Calculated properties

- orthorhombic BiHf8Zr7O32 (Cmm2, No. 35): DFT (r2SCAN) V/N 11.4 Å3/atom
- tetragonal AgZn6Al17O32 (P-4m2, No. 115): DFT (r2SCAN) V/N 9.5 Å3/atom
- hexagonal Pt2PbSn (P-6m2, No. 187): DFT (PBEsol) V/N 20.9 Å3/atom
- monoclinic Sr4Hf5N9 (P21/m, No. 11): DFT (r2SCAN) formation enthalpy -1.62 eV per atom
- tetragonal ordered MgTe0.5S0.5 (I-42d, No. 122): DFT (r2SCAN) total magnetic moment per atom 0.00 Bohr magnetons per atom
- tetragonal LiCu2SbS4 (101) surface (I-4, No. 82): r2SCAN+rVV10 (remark: may be polar) surface formation energy 0.73 J m-2
- tetragonal Sr4PdCd3 (P4/mmm, No. 123): r2SCAN+rVV10 crystal density 5.48 g/cm3, energy above the lowest-energy combination of other phases 38 meV per atom, cohesive energy Ec 2.39 eV per atom, N(EF) 0.61 per eV per atom
- CdInF3 (Pnma), (010) surface: r2SCAN+rVV10 surface formation energy 0.44 J m-2